DFT results

We ran DFT-r2SCAN on the 96 O atoms in amorphous In-Ga-Zn-O (In:Ga:Zn = 4:2:3) (defect-free quenched configuration #1) (remark: not checked against measurements; a learned potential made the glass) and found that its site-averaged O 1s binding energy shift ΔE$_{B}$ without final-state effects for the 3 atoms with a first coordination shell of 3 In and 1 Ga, relative to the overall O average is 0.34 eV, its site-averaged O 1s binding energy shift ΔE$_{B}$ without final-state effects for the 15 atoms with a first coordination shell of 3 In and 1 Zn, relative to the overall O average is 0.05 eV, its average initial-state O 1s binding energy shift of the 3 atoms coordinated by 4 In, relative to the average over all O atoms is 0.10 eV, its site-averaged O 1s binding energy shift ΔE$_{B}$ without final-state effects for the 6 atoms with a first coordination shell of 1 In and 2 Ga, relative to the overall O average is 0.07 eV, its initial-state O 1s core-level shift (CLS) averaged over the 5 sites bonded to 1 In, 2 Ga and 1 Zn and referenced to the mean binding energy of all O sites is 0.21 eV and its initial-state O 1s core-level shift (CLS) averaged over the 9 sites bonded to 1 In, 1 Ga and 1 Zn and referenced to the mean binding energy of all O sites is -0.24 eV. We ran r2SCAN ΔSCF on r2SCAN+rVV10 geometries on a C atom (bonded to 2 N, and to Si of the surface) of intact adsorbed 1,3-dimethylimidazol-2-ylidene on a-SiO$_{2}$ (4.1 OH/nm²) (coverage 0.69 × 10¹⁴ cm⁻²) (remark: not checked against measurements; one small patch, and a learned potential made the glass; the surface is metastable, as it has a lower form; at best metastable, as a reacted form is lower) and found that its core-level C 1s binding-energy shift (relative to C bonded to 2 N in gaseous IMe) is 2.07 eV, its initial-state part of the C 1s shift (relative to C bonded to 2 N in gaseous IMe) is 2.87 eV and its final-state (screening) part of the C 1s shift (relative to C bonded to 2 N in gaseous IMe) is -0.80 eV. We ran DFT-r2SCAN on wurtzite AlN with Sc on 27.1% of the cation sites ((0001) film at -1% biaxial strain, one quasi-random Al35Sc13N48 cell) (remark: not checked against measurements) and found that its open-circuit longitudinal sound velocity along the c axis is 9.48 km s⁻¹. We ran harmonic transition-state theory on rev-vdW-DF2 on the reaction Rh(acac)(CO)2* → Rh(CH3C(O)CHC(CH2)O)(CO)2* + H* on Rh(111) precovered with 10.2 Si per nm² (1.57 nm² cell, acac: acetylacetonate) (remark: this method missed its lab check on clean surfaces' barriers; may be too fast, as any rise to the separated fragments isn't counted) and found that its log10 k$_{fwd}$ (s⁻¹) at 200 °C is 2.7, its log10 k$_{fwd}$ (s⁻¹) at 300 °C is 4.4, its log10 k$_{fwd}$ (s⁻¹) at 400 °C is 5.6 and its log10 of the reactive sticking coefficient at 300 °C is 0.0. When the second transition state in the aqueous cleavage of the Si-H bond of Si(GeH3)(OH)2-H (a cluster model of SiGe) by OH⁻ (3 further explicit waters, etchant at 1 mol/L, associative path; at this point: Si-H breaks and H transfer) is calculated with ωB97M-V/SMD//B3LYP-D4, the Wiberg bond order between the central Si and the leaving H is 0.23, the central Si atomic charge (IAO) is 1.49 e and the partial charge on the leaving hydrogen from intrinsic atomic orbital analysis is -0.53 e. We ran LAK on r2SCAN geometries on a Ga atom (bonded to 4 O; 3.59 Å from the defect) at an O vacancy (charge 0; the missing O was bonded to 1 In, 1 Ga and 1 Zn; nearest metals Ga at 1.4 Å, In at 1.8 Å, Zn at 2.4 Å, Zn at 3.2 Å and Zn at 3.3 Å) in amorphous In-Ga-Zn oxide (In:Ga:Zn = 1:1:2) (remark: such values missed their lab check; a learned potential made the glass) and found that its ⁷¹Ga quadrupole coupling constant (C_Q) is -18.3 MHz. When the gas-phase dissociative ionization e⁻ + ZnEt(tBu) → ZnEt + tBu⁺ + 2 e⁻ is calculated with r2SCAN-D4//ωB97X-D3(BJ) (remark: not checked against measurements), the reaction threshold energy from thermochemistry at 0 K is 8.99 eV. When the gas-phase dissociation Ga(allyl)3⁻ → Ga(allyl)2⁻ + allyl is calculated with ωB97M-V//ωB97X-D3(BJ) (remark: not checked against measurements), the E$_{diss}$ at 0 K is 1.33 eV. We ran PBE0-D3(BJ) on the gas-phase reaction Zr(nPr)(NMe2)3 → ZrH(NMe2)3 + propene (remark: not checked against measurements) and found that its one-step enthalpy of the transition state relative to the reactants at 298 K is 127.4 kJ/mol and its single-step entropy of the transition state relative to the reactants at 298 K and 1 bar is -10 J/(mol K). When the gas-phase dissociative ionization e⁻ + ZnEt(NH2) → Zn(NH2) + C2H5⁺ + 2 e⁻ is calculated with ωB97M-V//ωB97X-D3(BJ) (remark: not checked against measurements), the reaction threshold energy from thermochemistry at 0 K is 10.99 eV. When the reaction AsH3(g) + CH3* → AsH2* + CH4(g) (exchange with a surface group; the molecule's H atom bonds to the surface group's C atom, and the rest of the molecule stays on the surface) at a surface In atom on otherwise clean InP(001)-2×4 with mixed dimers (a neighbouring P bears H, 2.77 nm² cell) is calculated with transition-state theory on RPBE//r2SCAN+rVV10 (remark: not checked against measurements), the log₁₀ of the rate of crossing the barrier from the gas, per free site, in s⁻¹, at p = 1 Torr and T = 400 °C is -10.4, the log₁₀ of the rate of crossing the barrier from the gas, per free site, in s⁻¹, at p = 1 Torr and T = 550 °C is -8.1 and the log₁₀ of the rate of crossing the barrier from the gas, per free site, in s⁻¹, at p = 1 Torr and T = 700 °C is -6.5. We ran ωB97X-D3(BJ) on gaseous [(AlMe2Cl)2]⁺ (doublet, cation of: chlorodimethylaluminium dimer) and found that its minimum Hirshfeld spin population on a single methyl ligand is 0.00, its max Hirshfeld ρ$_{spin}$ on one CH₃ ligand is 0.72 and its Hirshfeld spin population on each Cl atom is 0.02. When wurtzite GaN alloyed with In at 16.7% of the cation sites ((0001) film, biaxial strain ε = 0%, one Ga$_{40}$In$_{8}$N$_{48}$ quasirandom cell, no domain walls) is calculated with DFT-r2SCAN (remark: not checked against measurements), the piezoelectric constant e$_{33}$ is 0.83 C m⁻², the piezoelectric constant e$_{31}$ is -0.45 C m⁻², the piezoelectric constant e$_{15}$ is -0.31 C m⁻² and the clamped-film piezoelectric coefficient e$_{31}$,f is -0.67 C m⁻². When the reaction Si-N + HCl → Si-Cl + H-N of one molecule with one Si-N bond in amorphous SiCN:H dielectric whose H atomic fraction is 39% (represented by Si$_{36}$N$_{22}$C$_{28}$H$_{54}$) (minimum over the sampled bonds of this type) is calculated with r2SCAN on r2SCAN+rVV10 geometries (remark: the same calculation in r2SCAN+rVV10 missed its lab check on reaction energies; the glass is a bond-switching model), the reaction energy relative to the gas-phase molecule and the pristine glass (negative = exothermic) is -1.47 eV. When antiparallel bilayer HfSe$_{2}$ with AbC AcB stacking (2 GPa pressure applied perpendicular to the layers, first letter is the lowest site, anion sites in capitals) is calculated with HSE06 on r2SCAN+rVV10 geometries (remark: not checked against measurements), the E$_{VBM}$(Γ) − E$_{vac}$ (top side) is -6.026 eV, the layer 1 contribution to the VBM (layers counted from the bottom) is 70 %, the layer 2 contribution to the VBM (layers counted from the bottom) is 30 %, the vacuum-aligned CBM at M (top-side vacuum reference) is -4.811 eV, the layer 1 character of the conduction-band minimum (bottom layer = 1) is 20 % and the layer 2 character of the conduction-band minimum (bottom layer = 1) is 80 %. We ran r2SCAN + T-matrix and Boltzmann transport on a titanium-for-silicon substitution in 4H-carborundum [P6$_{3}$mc] (4H structure, quasi-cubic Si site, q = 0, isotropic average) (remark: this method missed its lab check) and found that its lattice thermal conductivity (LTC) with 1 × 10^17 defects/cm^3 at T = 300 K is 428 W/m·K, its lattice thermal conductivity κ$_{L}$ (300 K, 1e18 defects/cm³) is 421 W/m·K, its κ$_{lat}$(300 K) at a defect concentration of 1×10¹⁹ cm⁻³ is 373 W/m·K, its κ$_{latt}$(300 K) at a defect concentration of 1×10²⁰ cm⁻³ is 239 W/m·K and its lattice part of the thermal conductivity at 300 K with 1 × 10²¹ defects per cm³ is 109 W/m·K.